Simulation summary

crystal & symmetry & functional & remark & result \\
\hline
film of hexagonal NbSe2 (0001) on chalcopyrite-type CuPN2 (100) & - & r2SCAN+rVV10 & this method failed a lab check: work of separation & interfacial work of separation 0.625 J m-2 \\
I41/amd Sn(110) on Fm-3m PtSn2(111) & - & r2SCAN+rVV10 & - & interfacial work of separation 1.07 J m-2; shortest film–substrate distance 2.82 Å; Φ(film) − Φ(substrate) 0.115 eV \\
Fm-3m K2PtCl6(111) on F-43m AlSb(110) & - & r2SCAN+rVV10 with HSE06 band edges & - & valence band lineup (film measured from the substrate) -2.18 eV; conduction band lineup (film measured from the substrate) -0.813 eV \\
film of cubic SrF2 (111) on rhombohedral RbSmO2 (0001) & - & r2SCAN+rVV10 & - & interfacial work of separation 0.133 J m-2; shortest film–substrate distance 3.06 Å; interface dipole barrier 0.129 eV \\
interface between Ta (110) and brookite-structured TiO2 (110) & - & r2SCAN+rVV10 & - & interfacial distance 1.21 Å \\
film of B1 ThSe (100) on hexagonal WC (10-10) & - & r2SCAN+rVV10 & - & interfacial work of separation 3.82 J m-2; shortest film–substrate distance 2.70 Å; Φ(film) − Φ(substrate) -2.62 eV \\
film of trigonal SnSe2 (0001) on tetragonal ScVO4 (101) & - & r2SCAN+rVV10 & - & interfacial work of separation 0.375 J m-2; shortest film–substrate distance 2.93 Å; interface dipole barrier -0.218 eV \\
film of bct In (101) on cubic Y2O3 (110) & - & r2SCAN+rVV10 & - & shortest film–substrate distance 2.20 Å; interface dipole barrier 1.81 eV \\
film of tetragonal Ti5Si4 (001) on orthorhombic RuSb2 (101) & - & r2SCAN+rVV10 & this method failed a lab check: work of separation & interfacial work of separation 3.26 J m-2 \\
orthorhombic AgCu2PS4 (010)/monoclinic As2Te3 (001) interface & - & r2SCAN+rVV10 with HSE06 band edges & - & valence band lineup (film measured from the substrate) -0.950 eV; conduction band lineup (film measured from the substrate) 0.879 eV \\
orthorhombic Ba2In2O5 (100)/orthorhombic CaCl2 (010) interface & - & r2SCAN+rVV10 with HSE06 band edges & - & valence band lineup (film measured from the substrate) 1.99 eV; conduction band lineup (film measured from the substrate) -2.87 eV \\
orthorhombic perovskite BaTiO3 (100)/cubic SrF2 (110) interface, lattice match 2 & - & r2SCAN+rVV10 with HSE06 band edges & - & valence band lineup (film measured from the substrate) 2.18 eV; conduction band lineup (film measured from the substrate) -3.38 eV \\
film of hexagonal Be (0001) on α-Bi2Ti4O11 (201) & - & r2SCAN+rVV10 & this method failed a lab check: work of separation & interfacial work of separation 1.31 J m-2 \\
CrTi on top of amorphous SiO2 & - & r²SCAN & a learned potential made the glass & eWF 3.71 eV; work function of the separated electrode 3.40 eV; unrelaxed interfacial separation energy per unit area 2.87 J m-2 \\
interface between Ti (0001) and BaF2 (111) & - & r2SCAN+rVV10 & this method failed a lab check: a work of adhesion's change between two substrates & interfacial work of separation 0.970 J m-2; work of adhesion (lesser of the work of separation and twice the metal surface energy) 0.968 J m-2; Young contact angle θY 127 degrees \\
ZrIn3 & I4/mmm & r²SCAN & - & adhesion work on the Zn(0001) surface (r2SCAN meta-GGA) 1.00 J m-2; specific interfacial energy in contact with zinc (0001) using the r2SCAN functional 0.39 J m-2; Wad/W_coh with Zn(0001) (r2SCAN) 1.29 \\